r2SCAN+rVV10 run on a 6-atom Nb cluster on bare monoclinic HfO2(-111), lowest form found, unreacted with the surface (remark: this method missed its lab check) finished: energy per atom relative to the bulk metal = 1.84 eV, binding energy per atom against free atoms (positive if bound) = 4.92 eV, energy to split into adsorbed clusters of 4 and 2 atoms = 2.64 eV, energy to split into adsorbed clusters of 3 and 3 atoms = 2.42 eV
harmonic transition-state theory on rev-vdW-DF2 run on reaction Co(tmeda)Cl2* → CoCl2* + tmeda* on Si-terminated CoSi2(111) precovered with 8.1 H per nm², 1.49 nm² cell, tmeda: tetramethylethylenediamine (remark: this method missed its lab check on clean surfaces' barriers; the layer has a lower arrangement that the search missed; may be too fast, as any rise to the separated fragments isn't counted) finished: log10 of the reaction probability per collision from the gas (300 °C, if the layer doesn't block it) = 0.0